clean m-HfO2(001), surface Hf atom (bonded to 6 O, and to Cl of the adsorbate; 1.1 Å below the adsorbate-free surface's top heavy atom; one of 2 alike) beside intact adsorbed AlCl3, areal coverage of 0.95 per square nanometer by PBEsol ΔSCF on r2SCAN+rVV10 geometries (remark: its lab check passed, but had no case like this; the surface is metastable, as it has a lower form; at best metastable, as a reacted form is lower; less sure for a transition metal in a compound) => Hf 4f7/2 BE shift from the substrate signal 0.21 eV